Formula, Case, Theory, Remark, "G_rel of the 4th intermediate (adduct, 25 °C, separated reactants as reference) [kJ mol⁻¹]", "G(TS5, Si–O cleavage) − G(separated reactants) at 25 °C [kJ mol⁻¹]", "Relative Gibbs energy of intermediate 5 (adduct, 25 °C, separated reactants = 0) [kJ mol⁻¹]", ΔG of the product complex vs. separated reactants (25 °C) [kJ mol⁻¹]
the aqueous cleavage of the Si-N bond of SiF3-NHSiH3 (a cluster model of silicon nitride) by water (helped by H3PO4), "3 further explicit waters, etchant at 1 mol/L, associative path", DLPNO-CCSD(T)/CBS//B3LYP-D4 plus ωB97M-V/SMD solvation, this method missed its lab check, -14.8, 17.8, -1.9, -10.7